O3PbRu [Pnma], 8 GPa by PBEsol+DMFT -> largest lasting moment of a d shell in the paramagnet 0.751 μB, largest instantaneous moment of a d shell 1.651 μB, mass enhancement of the quasiparticles 1.786
B2Fe5Si [I4/mcm], under uniaxial strain of +2.4% in the [100] direction by PBEsol+DMFT -> largest lasting moment of a d shell in the paramagnet 1.201 μB, largest instantaneous moment of a d shell 2.054 μB, mass enhancement of the quasiparticles 2.643